Calculated properties

At the MACE-MPA-0 (machine-learned potential) level, Li4 P2 Zn1 in R-3m shows a bulk modulus of 36 GPa.